Simulation summary

We ran r²SCAN on Mg substituting for Ag in Ag2GeS3 [Cm] (1 in 12) and found that its lattice constant a is 6.969 Å, its lattice constant b is 11.74 Å, its lattice constant c is 6.581 Å, its mean distance from the doped site to its 4 nearest neighbours is 2.471 Å and its change in volume per atom is 0.322 %.